Calculations on acetic acid adsorbed on bare β-Si3N4(0001) (coverage 0.67 per nm², intact) with CCSD(T)-corrected RPA+rSE//r2SCAN+rVV10 (remark: not checked against measurements; the cluster correction is less sure than usual; the surface is metastable, as it has a lower form; at best metastable, as a reacted form is lower in r2SCAN+rVV10) yield an E_ad (negative values indicate attraction to the surface) of -2.40 eV.
Calculations on tBuNH2 adsorbed on hydroxylated α-Al2O3(0001), with 15.3 bridging OH per nm² (coverage 0.73 per nm², intact) with rev-vdW-DF2//r2SCAN+rVV10 (remark: not checked against measurements) yield an E_ad (negative values indicate attraction to the surface) of -0.61 eV.
Calculations on atomic N adsorbed on hydroxylated β-Ga2O3(010), with 5.8 terminal OH and 5.8 bridging OH per nm² (coverage 0.73 per nm²) with rev-vdW-DF2//r2SCAN+rVV10 (remark: not checked against measurements; at best metastable, as a reacted form is lower in r2SCAN+rVV10; a bond of the surface opens) yield an E_ad (negative values indicate attraction to the surface) of -1.56 eV and an adsorption energy per half N₂ molecule consumed, free N₂ as reference of 3.60 eV.
Calculations on CF adsorbed on bare Cu(111) (coverage 1.14 per nm², intact) with rev-vdW-DF2 (remark: the same calculation in r2SCAN+rVV10 missed its lab check) yield an E_ad (negative values indicate attraction to the surface) of -3.40 eV.
With HSE06-D3//r2SCAN+rVV10, we obtain for H₂S on Si(100)-(2×1) with each dimer atom capped by a single Br (coverage 0.85 per nm², intact) (remark: not checked against measurements) an E_ad (negative values indicate attraction to the surface) of -0.22 eV.
With r2SCAN+rVV10//rev-vdW-DF2, we obtain for SiFI3 adsorbed on Si/Ti-terminated Ti5Si3(0001) (remark: the same calculation in rev-vdW-DF2 missed its lab check; run without spin, with rev-vdW-DF2's change with spin added; some starts fell apart, so it may be short-lived) an adsorption energy, with more negative values meaning stronger binding of -1.78 eV and an E_f (vs. HF(g), SiH₄(g), HI(g), H₂(g)) of -5.10 eV.
With HSE06-D3//r2SCAN+rVV10, we obtain for AlMe3 adsorbed on GaN(0001), with NH2 on three in four of the top Ga atoms and NH3 on the rest (coverage 0.95 per nm², intact) (remark: not checked against measurements; the slab has an unscreened polarization field; counts from the monomer, though the vapour can be largely dimers) an E_ad (negative values indicate attraction to the surface) of -1.17 eV.
With ωB97M-V//r2SCAN+rVV10, we obtain for iPrOH adsorbed on bare Cu2O(111) (coverage 0.81 per nm², intact) an E_ad (negative values indicate attraction to the surface) of -1.63 eV.